DFT results

At the r²SCAN+rVV10 level, BaInSb (Cm, monoclinic) shows an electron effective mass m* along a direction tilted 11° from the reciprocal axis a* of 0.29 m_0, an effective mass of electrons along the crystallographic b axis of 0.58 m_0 and a m_e* at 11° from c of 1.4 m_0.
At the r2SCAN level, NdMo6S8 (R-3, rhombohedral) shows an intraband plasma frequency of 1.43 eV, an rms electron group velocity at E_F of 1.91 ×10⁵ m/s, a ρ_0 × λ of 47.7 ×10⁻¹⁶ Ω m², a minimum plasma energy ħω_p of 1.08 eV, a maximum Drude plasma frequency of 1.95 eV and a ρ_0λ along the best axis of 24.8 ×10⁻¹⁶ Ω m².